With r2SCAN meta-GGA, we obtain for CsRb3Ba4Zr4Nb4O24 (P-43m, cubic) a density of 6.04 g/cc, a decomposition energy ΔEd (compound minus competing phases) of 26 meV per atom and a cohesive energy (E_coh) of 6.34 eV atom⁻¹.
With r2SCAN+rVV10, we obtain for LiNiBi (F-43m, cubic) a volume per atom of 18 Å3/atom.
Calculations on Li2La2Ge3 (Cmcm) with r2SCAN meta-GGA yield a density of 5.56 g/cc, a decomposition energy ΔEd (compound minus competing phases) of -10 meV per atom, a cohesive energy (E_coh) of 4.05 eV atom⁻¹ and a D(EF) of 0.16 per eV per atom.
With r2SCAN meta-GGA, we obtain for the (10-10) surface of InAlO3 (P63mc) a surface energy per unit area of 1.4 J/m^2.
Calculations on HgPdO2 (C2/m, monoclinic) with r2SCAN+rVV10 yield a magnetization M of 0.0 Bohr magnetons per atom.
With r2SCAN meta-GGA, we obtain for BaGeSi3O9 (P-6c2) a G-modulus of 70 GPa and a Young's modulus of 180 GPa.
Calculations on Mn3Si2O(PO4)6 (R-3c) with r2SCAN+U yield an enthalpy of formation of -2.4 eV atom⁻¹.
With r2SCAN meta-GGA, we obtain for CsSc3Os2Sn (I4/mmm, tetragonal) a G-modulus of 23 GPa and a Young's modulus of 57 GPa.
Calculations on NiNb2O6 (P42/mnm, tetragonal) with r2SCAN meta-GGA yield a density of 5.58 g/cc, a decomposition energy ΔEd (compound minus competing phases) of 29 meV per atom and a cohesive energy (E_coh) of 6.36 eV atom⁻¹.
With r2SCAN meta-GGA, we obtain for Ti2W2AlC3 (R-3m) a density of 9.43 g/cc, a decomposition energy ΔEd (compound minus competing phases) of 17 meV per atom, a cohesive energy (E_coh) of 7.04 eV atom⁻¹ and a D(EF) of 0.39 per eV per atom.
Calculations on the (10-11) facet of AlB2-type VB2 (P6/mmm, hexagonal) with r2SCAN meta-GGA yield a r²SCAN adsorption energy E_ads of molecularly adsorbed H2O of -0.60 eV.
Calculations on LiAlSn2F12 (R-3, rhombohedral) with r2SCAN meta-GGA yield a G-modulus of 34 GPa and a Young's modulus of 74 GPa.
Calculations on SiTe4O4F20 (I-4) with G0W0 with spin-orbit coupling yield a computed electronic band gap of 8.7 eV.
With r2SCAN meta-GGA, we obtain for AlOF (Pmn21, orthorhombic) a bulk elastic modulus of 152 GPa.
Calculations on Zn2SiO4 phase IV with G0W0 with the Bethe-Salpeter equation (from r2SCAN) yield a computed G0W0+BSE optical gap of 5.13 eV, a lowest direct exciton energy (G0W0+BSE) of 5.14 eV and a computed binding energy of the exciton associated with the optical gap of 0.52 eV. Experiment gives Zn2SiO4 (willemite, R-3) a band gap of 5.4 eV.
Calculations on NbCo2 (Fd-3m, cubic) with DFT-LDA yield an enthalpy of formation of -0.2 eV atom⁻¹. In experiments on it, the formation enthalpy is -13.7 kcal/mol (298 K).
With r2SCAN+rVV10, we obtain for Ba5Zn3O (P4/mmm, tetragonal) a magnetization M of 0.0 Bohr magnetons per atom.
Calculations on the (110) facet of MnAuSn (F-43m, cubic) with r2SCAN meta-GGA yield a workfunction of 4.5 eV.
Calculations on the (100) facet of BaTiN2 (P21/c, monoclinic) with r2SCAN meta-GGA (remark: on (100), with the saddle 0.02 eV below the gas) yield a DFT-r2SCAN reaction barrier for H2 dissociation starting from the free molecule and clean surface of 0 eV.
Calculations on NaHf4AlSb2N2 (P63/mmc, hexagonal) with r2SCAN+rVV10 yield a magnetization M of 0.0 Bohr magnetons per atom.
With r2SCAN meta-GGA, we obtain for Hf2TiC2 (C2/m, monoclinic) a bulk elastic modulus of 187 GPa.
Calculations on the (10-1) surface of MnCoSi2 (P21) with r2SCAN meta-GGA yield a surface energy per unit area of 1.9 J/m^2.
With r2SCAN meta-GGA, we obtain for the (011) facet of Ho3Cu3AlSi2 (Amm2, orthorhombic) a surface energy per unit area of 1.6 J/m^2.
Calculations on Ti13Rh4Pt15N6 (Pm-3m) with DFT (PBEsol) yield a bulk elastic modulus of 259 GPa.
Calculations on the (10-11) facet of YCo3GeB (P6/mmm, hexagonal) with r2SCAN meta-GGA yield a workfunction of 3.9 eV.
With HSE06 hybrid DFT, we obtain for Cd2(CO3)F2 (Pbcn, orthorhombic) a computed direct gap Eg^dir of 4.14 eV.
With DFT-LDA, we obtain for the (312) surface of SrCa2Cu2ZnSi3 (Cmcm) a surface energy per unit area of 1.0 J/m^2.
With r2SCAN meta-GGA, we obtain for the (010) facet of Hg8Cd7PdO16 (P21/c, monoclinic) a surface energy per unit area of 0.6 J/m^2.
With r2SCAN meta-GGA, we obtain for MnIr2Cu (P4/nmm, tetragonal) a computed electronic band gap of 0.0 eV.
Calculations on K8Zn11GeS16 (C2, monoclinic) with r2SCAN meta-GGA yield a magnetization M of 0.0 Bohr magnetons per atom.
Calculations on Cr2GaN (P63/mmc) with r2SCAN meta-GGA yield a computed electronic band gap of 0.0 eV.
With r2SCAN meta-GGA, we obtain for Ba2Nb2O5N (P4/mmm, tetragonal) a magnetization M of 0.0 Bohr magnetons per atom.